Calculated properties

Formula, Space group, System, Functional, Remark, Result
Si(001)–SiO₂ interface subjected to a biaxial compression of 1.5%, -, Si atom (bonded to 3 Si at 2.34 to 2.40 Å; 3.5 Å from the defect's centre; 7.6 Å into the Si from the interface) at a Si vacancy (charge -2; 7.7 Å into the Si from the interface) in a stack, hybrid DFT (HSE06), one small model of the interface, Si IAO charge (ground state) -0.15 e
amorphous In-Ga-Zn oxide (In:Ga:Zn = 5:1:6), -, H on metal at an O vacancy holding one H (charge -1; with two electrons trapped on metals), DFT (r2SCAN), "such values missed their lab check, which had only other elements; a learned potential made the glass; most sites may ionize in a larger cell; some sites aren't minima in HSE06; some sites include a lasting rearrangement of the glass; most sites are probably less stable than at charge +1", "mean magnitude of the ²H quadrupolar coupling constant C_Q over 28 sites 0.060 MHz; smallest absolute ²H quadrupole coupling constant C_Q among 28 sites 0.036 MHz; max. absolute ²H QCC (C_Q, 28 sites) 0.095 MHz; 1σ scatter of absolute ²H C_Q values over 28 sites 0.017 MHz; size of the quadrupole coupling C_Q of ²H, mean over the 3 sites where it's bonded to 2 In 0.053 MHz; ²H NQCC magnitude abs(C_Q), averaged over the 3 sites where it is bonded to 1 In and 1 Ga 0.070 MHz"
amorphous Al₂O₃ with a surface OH density of 7.2 nm⁻², -, "loss peak (mostly the O-H stretch of OH bonded to Al; the lower in wavenumber of 2 such) in the infrared difference spectrum (after less before, reacting groups only, field normal to the surface, 20 cm-1 line width) of the step O-H* + HfCl4 → O-HfCl3* + HCl, 1.1 nm² cell", r2SCAN+rVV10, "not checked against measurements; one small patch, and a learned potential made the glass; other bonds also changed, which the equation doesn't show; the product may have lower forms", IR intensity loss per cell (equivalent single line of the same peak height) 26 km/mol
the reaction CH3CHCHC* → CH3CCHC* + H* on Sc/Si-terminated ScSi(010) (axes c < a < b), -, -, r2SCAN+rVV10//rev-vdW-DF2, not checked against measurements, energy of reaction with all species adsorbed separately -0.12 eV
"aminated monoclinic HfO2(001), with 3.8 bridging NH2 and 3.8 bridging OH per nm²", -, "Cl atom (bonded to Cl; accepting an H bond from N) of intact adsorbed Cl2, coverage 0.95 per nm²", r2SCAN ΔSCF on r2SCAN+rVV10 geometries, "its lab check passed, but had no case like this; the surface is metastable, as it has a lower form; at best metastable, as a reacted form is lower; a bond of the surface opens", BE(Cl 2p3/2) relative to E_vac of the surface prior to adsorption (single-line experimental calibration) 201.92 eV
amorphous ternary oxide containing gallium and zinc in a mole ratio of 1 to 1, -, "H atom (of a hydroxyl; nearest O at 0.983 and 1.71 Å; its O has Ga at 1.86 Å (which has 5 O), Zn at 1.94 Å (4 O)) at interstitial H (charge -1; as a hydroxyl; nearest metals Zn at 2.4 Å, Ga at 2.5 Å, Ga at 2.6 Å, Zn at 2.7 Å and Ga at 3.0 Å)", DFT (r2SCAN), "such values missed their lab check, which had only other elements; a learned potential made the glass; metals trap two of the electrons; includes a lasting rearrangement of the glass", C_Q(²H) 0.231 MHz; ηQ 0.06
amorphous In-Ga oxide (In:Ga = 2:1), -, "O atom (bonded to 2 In and 1 Ga; 2.71 Å from the defect) at an O vacancy (charge 0; the missing O was bonded to 4 In; nearest metals In at 1.7 Å, In at 1.9 Å, In at 2.3 Å, In at 2.4 Å and Ga at 3.5 Å)", HSE06 on r2SCAN geometries, such values missed their lab check; a learned potential made the glass; it may ionize in a larger cell, ¹⁷O QCC (C_Q) 5.41 MHz
reaction Ru(acac)2(CO)2* → Ru(acac)2(CO)* + CO* on Ru(10-11), -, acac: acetylacetonate, r2SCAN+rVV10//rev-vdW-DF2, this method puts whole depositions too far uphill, energy of reaction with all species adsorbed separately -0.94 eV
diffusion of the pair of substitutional Zn and a vacancy on Al sites along the coincidence interface of Al3Sc(111) with O-terminated α-quartz SiO2(0001), -, "matched at 3:4 surface cells, rotated by 30°, SiO2 strained by 1.7% and 1.7%", DFT (r2SCAN), this method missed its lab check; an idealized interface; a lower structure may exist, "migration energy barrier in the [101̄] direction 2.60 eV; migration energy barrier in the [1̄21̄] direction 2.60 eV; excess migration barrier over bulk for the easiest direction 1.52 eV; migration barrier in the easiest direction minus the bulk's, plus the segregation energy -0.58 eV"
gallium nitride, -, "N–Sn defect pair (Nᵢ–Sn_Ga), in its lowest form at each charge", hybrid DFT (HSE06), the pair may not be bound; not checked against measurements, "lowest principal elastic dipole moment at charge +1 and EF = Ev (positive sign: defect expands the lattice) 15.8 eV; intermediate principal value of the force dipole tensor (elastic dipole, positive for dilation of the crystal) in the +1 charge state, EF at the valence band top 21.3 eV; P_max(q = +1, EF = E_VBM), largest eigenvalue of the elastic dipole tensor (positive = expansion) 32.5 eV"
"amorphous multicomponent oxide with In, Ga and Zn cations in a mole ratio of 3:1:2", -, "O atom (bonded to 1 Ga and 2 Zn; 3.00 Å from the defect) at an O vacancy with one H 4.0 Å away (charge -1; as H on metal; the missing O was bonded to 2 In and 2 Zn; the metals nearest to the vacant site are In at 1.3 Å, In at 1.7 Å, In at 2.8 Å, Zn at 3.8 Å and Ga at 3.8 Å)", LAK on r2SCAN geometries, "such values missed their lab check; a learned potential made the glass; metals trap two of the electrons, and in HSE06 such forms are almost never as stable as charge +1; the sign means little, as η is near 1", ¹⁷O QCC (C_Q) 4.37 MHz
the reaction Si2H6* → SiH3SiH2* + H* on Ru/Si-terminated CsCl-type RuSi(110) precovered with 3.1 PF3 per nm², -, 0.97 nm² cell, rev-vdW-DF2, not checked against measurements; an adsorbate has partly split; it may split as it lands, energy of reaction with all species adsorbed separately -0.14 eV
titanium monosilicide, Pnma, substitutional Nb impurity at the Si site (Nb_Si), PBEsol on r2SCAN geometries, not checked against measurements, "defect formation energy of dissolved Nb, chemical potentials fixed by bulk Nb and bulk Si 3.40 eV"
"Zr-site co-substituted SrZrO₃ perovskite (1 In + 1 Ta, 8-f.u. cell)", -, "lowest arrangement found, stress-free, space group P-1, pseudocubic axes a ≤ b ≤ c, single domain at 0 K and fixed strain", r2SCAN+rVV10 with PBEsol's Born charges and ε∞, this method missed its lab check, smallest principal component of the static permittivity tensor 30.3; median eigenvalue of the static permittivity tensor εs 35.8; static relative permittivity εr (maximum principal value) 37.6
α-cristobalite SiO₂(101) surface with 4.9 single silanol groups per nm², -, "band of the O-H stretch of hydrogen-bonded OH bonded to Si (one mode per cell) at the reacting site before the step O-MoOCl3* + H2O → O-MoOCl2(OH)* + HCl (earlier: MoOCl4 binds at O-H and loses Cl as HCl), 1.6 nm² cell", DFT (PBEsol), such values missed their lab check in r2SCAN+rVV10, band position (harmonic approximation) 3431 cm-1
cubic SrTiO₃ (Pm-3m) containing 6.2×10²⁰ cm⁻³ substitutional Zr on Ti sites (3.7% site fraction), -, "periodic array of neutral dopants, at the undoped r2SCAN lattice, no spin-orbit coupling", TASK on r2SCAN geometries, not checked against measurements; forms that distort the whole host were lower, "dopant-induced VB edge shift (host-core reference) -0.015 eV; Bloch spectral weight of the VB edge 100 %; Zr contribution to the valence band maximum 0.0 %; ΔE_CBM (doped minus undoped, host cores aligned) 0.022 eV; Bloch character retained by the conduction band edge 88 %; projection of the CBM state onto Zr 0.2 %"